DFT results

## amorphous InGaZnO4 generated with a cooling rate of 270 K/ps, O atom (bonded to 2 In and 1 Ga; to 2 In, 1 Ga and 1 Zn without the defect; 3.29 Å from the defect) at an O vacancy (charge 0; the missing O was bonded to 1 In, 1 Ga and 1 Zn; nearest metals Zn at 1.3 Å, Ga at 2.0 Å, In at 2.4 Å, Ga at 3.2 Å and Ga at 3.5 Å)
r2SCAN meta-GGA results
remark: such values missed their lab check; a learned potential made the glass
¹⁷O QCC (C_Q): -3.41 MHz
EFG asymmetry parameter η: 0.58

## non-crystalline In–Ga–Zn oxide with [In]:[Ga]:[Zn] = 3:1:2, O atom (bonded to 3 In and 1 Ga at 1.85 to 2.38 Å), sample 6, generated by quenching, no defect introduced
r²SCAN with semicore states results
remark: such values missed their lab check; a learned potential made the glass
¹⁷O QCC (C_Q): 2.95 MHz

## In2O3 (amorphous), O atom (bonded to 3 In; 3.05 Å from the defect) at interstitial H (charge +1; as a hydroxyl; nearest metals In at 2.7 Å, In at 2.8 Å, In at 3.1 Å, In at 3.2 Å and In at 3.2 Å)
r2SCAN meta-GGA results
remark: such values missed their lab check; a learned potential made the glass; includes a lasting rearrangement of the glass
¹⁷O QCC (C_Q): 4.44 MHz
EFG asymmetry parameter η: 0.45

## non-crystalline In–Ga–Zn oxide with [In]:[Ga]:[Zn] = 5:1:6, O atom (bonded to 1 In, 1 Ga and 2 Zn; 2.81 Å from the defect) at interstitial H (charge -1; as H on metal; nearest metals Zn at 1.6 Å, Zn at 1.7 Å, In at 2.7 Å, In at 3.4 Å and Ga at 3.6 Å)
HSE06 on r²SCAN geometries results
remark: such values missed their lab check; a learned potential made the glass; usually not the lowest form at this charge; includes a lasting rearrangement of the glass
¹⁷O QCC (C_Q): 1.77 MHz

## amorphous In-Ga-O with In:Ga = 2:1, O atom (bonded to 1 In and 2 Ga; 3.76 Å from the defect) at interstitial H (charge -1; as a hydroxyl; nearest metals Ga at 2.4 Å, In at 2.6 Å, In at 2.6 Å, Ga at 2.8 Å and In at 2.9 Å)
r2SCAN meta-GGA results
remark: such values missed their lab check; a learned potential made the glass; metals trap two of the electrons, and in HSE06 such forms are almost never as stable as charge +1
¹⁷O QCC (C_Q): 5.41 MHz
EFG asymmetry parameter η: 0.17

## amorphous In-Zn-O with In:Zn = 1:3, O atom (bonded to 4 Zn; 3.42 Å from the defect) at interstitial H (charge -1; as H on metal; nearest metals Zn at 1.6 Å, Zn at 1.9 Å, In at 2.7 Å, Zn at 2.9 Å and Zn at 2.9 Å)
HSE06 on r²SCAN geometries results
remark: such values missed their lab check; a learned potential made the glass; usually not the lowest form at this charge; includes a lasting rearrangement of the glass
¹⁷O QCC (C_Q): 1.55 MHz

## amorphous In-Ga-O with In:Ga = 1:1, O atom (bonded to 2 In and 1 Ga; to 1 In and 2 Ga without the defect; 2.72 Å from the defect) at an O vacancy (charge +2; the missing O was bonded to 1 In and 2 Ga; nearest metals In at 2.1 Å, Ga at 2.2 Å, Ga at 2.3 Å, Ga at 2.7 Å and Ga at 3.2 Å)
LAK on r²SCAN geometries results
remark: such values missed their lab check; a learned potential made the glass; includes a lasting rearrangement of the glass
¹⁷O QCC (C_Q): 5.41 MHz